Calculated properties

We ran DFT-r2SCAN on the Al adatom on Al-terminated Cmmm Al2Ti(001) (unreconstructed face with the lowest-energy terminating layer, indexed with a < b) (remark: not checked against measurements; this ideal face wouldn't be stable in equilibrium) and found that its harmonic TST attempt frequency for the hop across [100] is 21 THz and its imaginary frequency at the top of the migration barrier across [100], given as a positive number is 2.2 THz. When the reaction HfCp(NMe2)3 → Hf(C5H5)(NMe2)2* + NMe2* (HfCp(NMe2)3 = (cyclopentadienyl)tris(dimethylamido)hafnium) at a full inhibitor layer of methanethiol (bound by MeSH → CH3S* + ½ H2; 6.3 per nm²), less one molecule per cell, on clean (0001) surface of ruthenium (surface cell area 1.57 nm²) is calculated with rev-vdW-DF2//r2SCAN+rVV10 (remark: not checked against measurements; the inhibitors move aside, over an unknown barrier), the energy of the transition state with respect to the separated reactants is 1.72 eV, the barrier height measured from the adsorbed state is 2.32 eV, the increase in TS energy caused by the inhibitor, relative to the uninhibited surface, each at its best site is 3.50 eV and the ΔEr for forming the adsorbed products from the non-interacting reactants is 1.64 eV. We ran DFT-r2SCAN on an O atom (bonded to 1 In and 2 Ga; 3.56 Å from the defect) at an O vacancy holding one H (charge -1; as H on metal; the missing O was bonded to 1 In, 1 Ga and 2 Zn; nearest metals Zn at 1.6 Å, Zn at 1.9 Å, Ga at 2.2 Å, In at 2.6 Å and Ga at 3.0 Å) in amorphous InGaZnO4 (cooled at 3 K/ps) (remark: not checked against measurements; a learned potential made the glass; metals trap two of the electrons, and in HSE06 such forms are almost never as stable as charge +1; without the cell's charged background, about 0.2 eV higher per unit of positive charge; with the core hole its sign may differ) and found that its initial-state O 1s core-level binding energy shift relative to the O average in the defect-free film is 0.09 eV and its initial-state ΔBE(O 1s) vs. the same atom without the defect is -0.16 eV. We ran r2SCAN+rVV10//rev-vdW-DF2 on the reaction Cu(P(CH3)3)(Cp)* + O* → Cu(cyclo[CCHCHCHCH])(P(CH3)3)* + OH* on Cu(111) (remark: this method puts whole depositions too far uphill) and found that its energy of reaction with all species adsorbed separately is -1.26 eV. We ran DFT-r2SCAN on the Hf-H pair (Hf_Zr–H_i) in baddeleyite (zirconium(IV) oxide) (charge +1, C1 symmetry, atom: the defect's H, with 1 O and 1 Hf as neighbours) and found that its Einstein frequency along the stiffest axis (all other atoms fixed) is 3412 cm^-1, its single-atom vibrational frequency along the axis of intermediate stiffness with all other atoms frozen is 903 cm^-1 and its Einstein wavenumber along the softest principal axis (all other atoms fixed) is 728 cm^-1. We ran RPBE//rev-vdW-DF2 on Mo(C6H6)2* → Mo(C6H6)* + C6H6* on NH/Mo(110) (NH precoverage = 4.6 nm⁻²) (supercell area of 1.75 nm²) (remark: the saddle is mainly another motion than the bond's breaking; the reactant is unbound in this method, so this means little) and found that its ETS − EIS, with the adsorbed reactant as initial state is 1.20 eV. When an O atom (neighbours Ga at 1.84 Å (which has 4 O), In at 2.11 Å (5 O), In at 2.16 Å (5 O)) in amorphous indium gallium zinc oxide with an atomic ratio of In:Ga:Zn = 2:2:1 (defect-free quenched configuration #4, spectral broadening 1 eV, measured ZnO peak used as the energy calibration standard) is calculated with r2SCAN with a full core hole (remark: such values missed their lab check; a learned potential made the glass), the O K-edge onset energy (σ = 0.25 Mb) is 531.81 eV, the intensity-weighted mean energy of the O K-edge absorption (528–548 eV) is 538.51 eV, the photon energy of the 1st of 2 absorption maxima at the oxygen K edge is 534.7 eV and the energy of the 2nd of 2 peaks in the O K-edge XANES is 536.8 eV. We ran DFT-r2SCAN on Sn-doped monoclinic ZrO2 (P21/c) with 6.25% of cation sites doped and uncompensated O vacancies on 3.12% of O sites (zero stress, one Zr30Sn2O62 special quasirandom structure (SQS)) (remark: not checked against measurements) and found that its smallest pseudocubic lattice constant is 5.124 Å, its intermediate pseudocubic lattice parameter is 5.239 Å and its maximum pseudocubic lattice parameter is 5.326 Å. When aqueous-phase Si–O hydrolysis of SiF3-OGe(OH)3, a cluster mimicking the oxide on SiGe, with H3O⁺ as the acid (3 additional explicit H₂O, etchant at 1 mol L⁻¹, associative reaction path) is calculated with r2SCAN-D4/SMD//B3LYP-D4 (remark: this method missed its lab check; probably too high, as the hydronium must stay beside the bond), the Gibbs free energy of association of the separated reactants into the reactant complex at 25 °C is 29.7 kJ mol⁻¹, the Gibbs free energy change at 25 °C from the separated reactants to transition state 1 (Si-O bond-forming step) is 47.0 kJ mol⁻¹, the relative free energy ΔG of the adduct IM1 at 25 °C (separated reactants taken as zero) is 35.1 kJ mol⁻¹, the G(TS2) − G(separated reactants) for H transfer at 25 °C is 42.1 kJ mol⁻¹, the G_rel of intermediate 2 (adduct, 25 °C, reference: reactants at infinite separation) is 47.4 kJ mol⁻¹ and the G_rel of the 3rd intermediate (adduct, T = 25 °C, zero at isolated reactants) is 41.5 kJ mol⁻¹. We ran r2SCAN ΔSCF on r2SCAN+rVV10 geometries on a Cl atom (in CH3Cl3Mo; bonded to Mo; one of 3 alike) of the adsorbed product of the step O-MoCl4* + AlMe3 → O-MoMeCl3* + AlMe2Cl (earlier: MoCl5 binds at O-H and loses Cl as HCl) on (101)-oriented α-cristobalite SiO2 with a single-silanol surface concentration of 4.9 × 10¹⁴ cm⁻² (surface coverage 0.61 nm⁻²) (remark: its lab check passed, but had no case like this; the product may have lower forms) and found that its Cl 2p3/2 core-electron binding energy (CEBE) from the adsorbate-free substrate's vacuum level on a scale anchored to one measured line is 204.76 eV. We ran LDA on r2SCAN+rVV10 geometries on a ferroelectric Pca2_1 Hf0.5Zr0.5O2(111) film sandwiched between Ru(0001) electrodes under short-circuit conditions (6 cation planes thick, ordered alloy, hcp Ru strained to fit the film, abrupt single-domain model, polarization counted from cubic fluorite, with 1/2 O added and 1/2 H added for each outermost cation at its top interface) (remark: not checked against measurements; such voltages were far off in lab checks, mostly with the wrong sign) and found that its built-in voltage (ΦBn,top − ΦBn,bottom)/q at D = 0 is 0.34 V. When a single Ni atom on unsupported pristine trigonal-prismatic (1H) monolayer WSe2 at 6% equibiaxial tensile strain (at the saddle point for penetration through the sheet) is calculated with r2SCAN+rVV10, the structural deformation energy of the sheet is 1.44 eV. We ran DD-RSH-CAM on a vanadium dopant on a Si site in alpha-trisilicon tetranitride (6c site, 4-fold coordinated by nitrogen, average site–N distance 1.74 Å) and found that its d_min(V–N), q = -2 is 1.98 Å, its vanadium displacement from the lattice site in the -2 charge state is 0.24 Å, its d_min(V–N), q = -4 is 2.07 Å and its vanadium displacement from the lattice site in the -4 charge state is 0.41 Å. When the reaction NH* + O* → OH* + N* on Al-terminated Al3Ta(110) is calculated with RPBE//rev-vdW-DF2 (remark: not checked against measurements), the energy of reaction with all species adsorbed separately is 0.83 eV. We ran r2SCAN+rVV10 on individual K atom on a free-standing 1H-WS2 monolayer in which O occupies one S site of the upper S plane (deposited from above, final relaxed position, 81 atoms in the periodic sheet) (remark: the spin state depends on the k-mesh) and found that its highest occupied molecular orbital (HOMO) energy with respect to the vacuum on the atom's side of the sheet is -3.27 eV and its lowest unoccupied molecular orbital (LUMO) energy with respect to the vacuum on the atom's side of the sheet is -3.21 eV. When the elementary step TiCl3* → TiCl2* + Cl* on the Si-terminated (210) surface of TiSi (cell with b < c < a) is calculated with RPBE//rev-vdW-DF2, the ETS − EIS, with the adsorbed reactant as initial state is 0.68 eV. When single Sb atom on free-standing pristine h-BN monolayer is calculated with r2SCAN+rVV10 (remark: this method missed its lab check), the −ΔE_ads at the most stable site, relative to the free atom is 0.16 eV, the energy at the top of the pass-through barrier, relative to the atom far from the sheet is 9.79 eV, the energy relative to bulk Sb at its deepest site is 2.63 eV and the energy of the penetration transition state referenced to bulk Sb is 12.58 eV. When the reaction AlMe2(OiPr) → AlC4H10O* + CH3* (AlMe2(OiPr) = isopropoxodimethylaluminium) at a full inhibitor layer of butanethiol (bound by BuSH → C4H9* + S* + ½ H2; 2.7 per nm²) on clean (110) surface of tungsten (surface cell area 1.48 nm²) is calculated with optB88-vdW//r2SCAN+rVV10 (remark: not checked against measurements; the inhibitors move aside, over an unknown barrier; the top may be a constrained point on the way into the layer), the energy of the transition state with respect to the separated reactants is -0.28 eV and the increase in TS energy caused by the inhibitor, relative to the uninhibited surface, each at its best site is 2.26 eV. We ran r2SCAN+rVV10 on AlMe2Cl adsorbed on fluorinated monoclinic HfO2(-111), with 18.3 F per nm² (not dissociated, surface concentration 0.76E14 cm-2) (remark: the surface is metastable, as it has a lower form; a bond of the surface opens) and found that its surface deformation energy is 1.05 eV, its energy cost of distorting the adsorbate from its free geometry to its adsorbed geometry is 0.61 eV, its E_int between the deformed adsorbate and surface is -3.13 eV and its E_ads,nl (nonlocal dispersion part of the adsorption energy) is -0.42 eV. When the etch step (*Si)2SiCl2 + Cl(g) → (*Si)SiCl3 + *Si• (Cl• breaking the Si-Si back bond; once the site has reacted with 1 Cl2) on Si(100)-(2×1), with one Cl on each dimer atom (1.18 nm² cell) is calculated with r2SCAN+rVV10 (remark: not checked against measurements; includes the strain of a crowded layer; the path was followed in a higher electronic state; without the halogen atom's spin-orbit coupling), the reaction energy relative to the separated reactants is -2.63 eV. When an isolated system of one neutral titanium atom and one neutral selenium atom (pair potential normalized to the Coulomb repulsion of the bare nuclei, lowest electronic state obtained) is calculated with scalar-relativistic r2SCAN (remark: not checked against measurements), the screening function at an interatomic distance of 0.6 Å is 0.0397, the screening function at an interatomic distance of 0.7 Å is 0.0282 and the screening function at an interatomic distance of 0.8 Å is 0.0205. We ran ωB97M-V//ωB97X-D3(BJ) on gaseous MoH2(CH3)Cp and found that its ground-state spin degeneracy 2S+1 is 1. We ran DFT-r2SCAN on an O atom (bonded to 1 In and 2 Ga at 1.84 to 2.10 Å) in indium gallium oxide (amorphous, 2 In per 1 Ga) (defect-free, melt-quenched sample 1) (remark: such values missed their lab check; a learned potential made the glass) and found that its ¹⁷O quadrupolar coupling constant C_Q is 4.32 MHz and its η (EFG) is 0.15. When interstitial Li in BN (space group F-43m) (charge +1, no free-carrier scattering, 1e20 defects/cm³) is calculated with r2SCAN + T-matrix and Boltzmann transport (remark: this method missed its lab check on dopants that give free carriers; the defect's scattering is probably a little low), the 300 K lattice thermal conductivity with phonon MFPs boundary-limited to 20 nm is 59.2 W m-1 K-1, the 300 K lattice thermal conductivity with phonon MFPs boundary-limited to 100 nm is 165 W m-1 K-1 and the 300 K lattice thermal conductivity with phonon MFPs boundary-limited to 1000 nm is 377 W m-1 K-1. We ran DFT-r2SCAN on polar orthorhombic (Pca21) HfO2 with Al on 6.25% of the cation sites and compensating vacancies on 1.56% of the O sites ((001) film at -2% biaxial strain, one quasi-random Hf30Al2O63 cell, uniform polarization reversal with oxygen crossing the cation planes, through Pbcm) (remark: the same calculation in r2SCAN+rVV10 missed its lab check; real films switch at far lower fields) and found that its intrinsic coercive field from the maximum slope of the switching path, forward is 18.6 MV/cm and its Ec,int from the path's maximum slope, backward direction is 15.4 MV/cm. When adsorbed CH3N(CH)CH3 on Al/Rh-terminated RhAl(110) is calculated with optB88-vdW//rev-vdW-DF2 (remark: the same calculation in rev-vdW-DF2 missed its lab check), the ΔE_form with CH4, NH3 and H2 gases as the energy reference is 2.70 eV. We ran PBEsol ΔSCF on r2SCAN geometries on a Hf atom (bonded to 5 O at 1.99 to 2.09 Å; 3.5 Å into the amorphous HfO2 from the electrode's outer plane) in a stack of amorphous HfO2 sandwiched between TiN(001) electrodes with 5.2 additional O atoms/nm² (remark: atoms' shifts narrowly missed their lab check; one small model of the interface; the stack has a lower, rebuilt form; the shift's zero is unsure by a few tenths of an eV; the frozen core made Hf's shifts 21% too large in test molecules) and found that its ΔEB(Hf 4f) relative to the a-HfO2 average taken 3–5.5 Å from the metal electrode is 0.04 eV, its initial-state component of the Hf 4f BE shift (vs. mean BE 3–5.5 Å from the metal in a-HfO2) is 0.04 eV and its final-state contribution to the Hf 4f core-level shift relative to the mean line in amorphous HfO2 3 to 5.5 Å from the metal is 0.00 eV. When Hf in place of one Si atom 1.9 Å below the Si-terminated TaSi2(10-12) surface is calculated with RPBE on rescaled rev-vdW-DF2 geometries (remark: the same calculation in rev-vdW-DF2 missed its lab check on pure metals), the reaction energy ΔE for host + Hf(s) → Hf-substituted host + Si(s) is 1.79 eV and the E_segr from a like site at 4.2 Å depth to this site (negative if exothermic) is 0.20 eV. When an ordered monolayer of the phosphonic acid C7H9O3P (R-PO(OH)2 → RPO3H* + H*, R = benzyl, H* on a surface anion) on bare wurtzite ZnO(10-10) (2.98 molecules/nm², 1 per cell) is calculated with BEEF-vdW on rev-vdW-DF2 geometries (remark: this kind of calculation missed its lab check; such changes were mostly too negative), the coating-induced vacuum level shift without band bending is -0.23 eV. When a C atom (in C2H3O2; bonded to 2 O and C) of reacted acetic acid (split into C2H3O2 (on Ga) and H (on N)) on bare GaN (10-10) substrate (surface coverage 1.01 nm⁻²) is calculated with PBEsol ΔSCF on r2SCAN+rVV10 geometries (remark: its lab check passed, but had no case like this; other products may be lower; less sure, as electrons probably drifted into a level that the hole pulls down), the C 1s core-electron binding energy (CEBE) from the adsorbate-free substrate's vacuum level on a scale anchored to one measured line is 293.61 eV. We ran PBE0-D3(BJ)//ωB97X-D3(BJ) on the gas-phase protolysis Al(CH3CH(CH3)O)(CH3)2 + HI → Al(CH3)2I + CH3CH(CH3)OH and found that its ΔrH(298 K) is -23.1 kJ mol⁻¹. We ran ωB97M(2)//PBE0-D3(BJ) on the gas-phase reaction SiCl3(NEt2) → SiHCl3 + EtN=CHMe (remark: not checked against measurements) and found that its ΔH_rxn at 298 K is 150.7 kJ mol⁻¹.